* Ag2Ni3Sn2 [Cm], (010) surface, 4.0 Å film: DFT-r2SCAN mean density of states in a window of roughly ±0.2 eV centred on EF 0.857 states/eV per atom
* O'3-sodium nickel dioxide (1 0 0) surface [C2/m], 7.5 Å film: DFT-PBEsol (remark: doubtful) mean density of states in a window of roughly ±0.2 eV centred on EF 0.339 states/eV per atom, spin polarisation in the vicinity of the Fermi level -60.10 %